Computed values

With r2SCAN, we obtain for AgAuMnZn [F-43m] a states at the Fermi level per eV per atom of its element (Mn 3d) of 0.45, a states at the Fermi level per eV per atom of its element (Ag 4d) of 0.042, a states at the Fermi level per eV per atom of its element (Au 5d) of 0.062 and a states at the Fermi level per eV per atom of its element (Zn 3d) of 0.005. Calculations on Ir₈La₃Y [R3m] with r2SCAN yield a states at the Fermi level per eV per atom of its element (La 5d) of 0.22, a states at the Fermi level per eV per atom of its element (La 4f) of 0.025, a states at the Fermi level per eV per atom of its element (Y 4d) of 0.15 and a states at the Fermi level per eV per atom of its element (Ir 5d) of 0.36. Calculations on AsCoNi [P4/nmm] with r2SCAN yield a states at the Fermi level per eV per atom of its element (Co 3d) of 0.33, a states at the Fermi level per eV per atom of its element (Ni 3d) of 0.32, a states at the Fermi level per eV per atom of its element (As 4s) of 0.011 and a states at the Fermi level per eV per atom of its element (As 4p) of 0.12. Calculations on Nb₈W [I4/mmm] with r2SCAN yield a states at the Fermi level per eV per atom of its element (Nb 4d) of 1.09 and a states at the Fermi level per eV per atom of its element (W 5d) of 0.82. With r2SCAN, we obtain for ThNiPH [P4/nmm] a states at the Fermi level per eV per atom of its element (Th 6d) of 0.062, a states at the Fermi level per eV per atom of its element (Th 5f) of 0.096, a states at the Fermi level per eV per atom of its element (Ni 3d) of 0.11, a states at the Fermi level per eV per atom of its element (P 3p) of 0.089 and a states at the Fermi level per eV per atom of its element (H 1s) of 0.001. Calculations on Al₃Sr₂Zn₅ [P-4m2] with r2SCAN yield a states at the Fermi level per eV per atom of its element (Sr 4d) of 0.72, a states at the Fermi level per eV per atom of its element (Zn 3d) of 0.010 and a states at the Fermi level per eV per atom of its element (Al 3p) of 0.39. With r2SCAN, we obtain for BiPt₂Y₂ [P4/mbm] a states at the Fermi level per eV per atom of its element (Y 4d) of 0.48, a states at the Fermi level per eV per atom of its element (Pt 5d) of 0.14, a states at the Fermi level per eV per atom of its element (Bi 6s) of 0.044 and a states at the Fermi level per eV per atom of its element (Bi 6p) of 0.40. With r2SCAN, we obtain for RuY₂Zr [Imm2] a states at the Fermi level per eV per atom of its element (Y 4d) of 0.80, a states at the Fermi level per eV per atom of its element (Zr 4d) of 0.93 and a states at the Fermi level per eV per atom of its element (Ru 4d) of 0.31. Calculations on Co₉NbTa₂ [R-3m] with r2SCAN yield a states at the Fermi level per eV per atom of its element (Ta 5d) of 0.16, a states at the Fermi level per eV per atom of its element (Nb 4d) of 0.15 and a states at the Fermi level per eV per atom of its element (Co 3d) of 0.85. With r2SCAN, we obtain for B₄BaIr₄ [P4₂/n] a states at the Fermi level per eV per atom of its element (Ba 5d) of 0.34, a states at the Fermi level per eV per atom of its element (Ir 5d) of 0.69 and a states at the Fermi level per eV per atom of its element (B 2p) of 0.19. With r2SCAN, we obtain for La3Al4Ge6 [P-3m1] a states at the Fermi level per eV per atom of its element (La 5d) of 0.55, a states at the Fermi level per eV per atom of its element (La 4f) of 0.13, a states at the Fermi level per eV per atom of its element (Al 3p) of 0.17, a states at the Fermi level per eV per atom of its element (Ge 4s) of 0.059 and a states at the Fermi level per eV per atom of its element (Ge 4p) of 0.15. With r2SCAN, we obtain for AgAu₂Y₃ [P4/mmm] a states at the Fermi level per eV per atom of its element (Y 4d) of 0.67, a states at the Fermi level per eV per atom of its element (Ag 4d) of 0.051 and a states at the Fermi level per eV per atom of its element (Au 5d) of 0.077. With r2SCAN, we obtain for AsGa₃Ni₁₂ [P4/mmm] a states at the Fermi level per eV per atom of its element (Ni 3d) of 0.57, a states at the Fermi level per eV per atom of its element (Ga 4s) of 0.071, a states at the Fermi level per eV per atom of its element (Ga 4p) of 0.088, a states at the Fermi level per eV per atom of its element (As 4s) of 0.009 and a states at the Fermi level per eV per atom of its element (As 4p) of 0.11. Calculations on InRbTe [Cmcm] with r2SCAN+rVV10 yield a states at the Fermi level per eV per atom of its element (In 5s) of 0.021, a states at the Fermi level per eV per atom of its element (In 5p) of 0.028, a states at the Fermi level per eV per atom of its element (Te 5s) of 0.00 and a states at the Fermi level per eV per atom of its element (Te 5p) of 0.021. With r2SCAN, we obtain for CaRh₃Si₂ [P6/mmm] a states at the Fermi level per eV per atom of its element (Ca 3d) of 0.14, a states at the Fermi level per eV per atom of its element (Rh 4d) of 0.34 and a states at the Fermi level per eV per atom of its element (Si 3p) of 0.26. With r2SCAN, we obtain for GaRh₅V₂ [Pbam] a states at the Fermi level per eV per atom of its element (V 3d) of 1.60, a states at the Fermi level per eV per atom of its element (Rh 4d) of 0.58, a states at the Fermi level per eV per atom of its element (Ga 4s) of 0.020 and a states at the Fermi level per eV per atom of its element (Ga 4p) of 0.10.